According to DFT-PBEsol, a P dopant on a N site in Sr4CaB3N6 in Im-3m (1/12 substitution) has an average DOS within approximately ±0.4 eV of the Fermi level of 0.288 states/eV per atom.
At the DFT-r2SCAN level, BaMnF6 in R-3m shows a maximum spin magnetic moment on a single atom of 2.568 μB and an orbital part of the moment on the most strongly magnetic element of -0.018 μB.
According to MACE-MPA-0 (machine-learned potential), the neutral H interstitial in La3MnGaS7 in P63 (24-atom simulation cell, with respect to the elemental phases) (remark: not the ground state) has a formation enthalpy of 0.74 eV.
At the HISS level, a P dopant on a Se site in Ti5Se4 in I4/m (1/12 substitution) shows an average DOS within approximately ±0.4 eV of the Fermi level of 0.474 states/eV per atom.
According to DFT (LDA), MgZnSiGeO6 in Cm has a calculated VBM–CBM gap of 2.96 eV.
At the DFT-PBEsol level, the Mn4FeNi5(110) surface in C2/m (7.7 Å thick film) shows an average DOS within approximately ±0.2 eV of the Fermi level of 0.711 states/eV per atom, a degree of spin polarisation around EF of -31.63 % and a maximum spin magnetic moment on a single atom of 3.805 μB.
At the PET-OMat-S (machine-learned potential) level, the CrIrCo2(010) surface in Cmcm (8.8 Å thick film) shows a surface energy of 2.84 J m-2.
According to DFT (LDA), Au substituting for Ir in Y2IrRh in Fm-3m (1 in 8) has an average DOS within approximately ±0.4 eV of the Fermi level of 0.446 states/eV per atom.
At the rVV10 level, As3Se2 in R-3m shows an average DOS within approximately ±0.4 eV of the Fermi level of 0.491 states/eV per atom.
At the r2SCAN+D4+SOC level, BaLaBi in I4/mmm (remark: doubtful: it includes the strain energy of another functional's geometry) shows a formation energy per atom of -0.93 eV/atom.
At the DFT (LDA) level, Mo2Ru3Ni in P-6m2 shows an average DOS within approximately ±0.2 eV of the Fermi level of 1.163 states/eV per atom and a maximum spin magnetic moment on a single atom of 0.001 μB.
At the DFT-r2SCAN level, the Ga2AlBAs4(11-20) surface in R3m (7.7 Å thick film) shows an electron affinity of 4.13 eV.
At the BEEF-vdW level, MoSeTe in Imm2 shows a calculated largest Eg near the Fermi energy of 0.785 eV and a calculated HOMO-LUMO energy gap ΔEHL of 0.785 eV.
According to MACE-MPA-0 (machine-learned potential), the neutral O interstitial in BaCuN in P-1 (36-atom simulation cell, with respect to the elemental phases) has a formation enthalpy of -2.77 eV.
At the DFT-r2SCAN level, a neutral Si vacancy (site 1 of 3) in Hf3Co2Ni4Si6 in C2/m (45-atom cell) shows a mean outward NN displacement Δr around the defect of -0.149 Å and a max. displacement of host atoms of 0.300 Å.
According to DFT (LDA), a neutral Cd-site vacancy (site 3 of 5) in PbCd5S3Se3 in Cm (36-atom simulation cell, with respect to the elemental phases) (remark: doubtful: it includes the strain energy of another functional's geometry) has a formation enthalpy of 2.93 eV.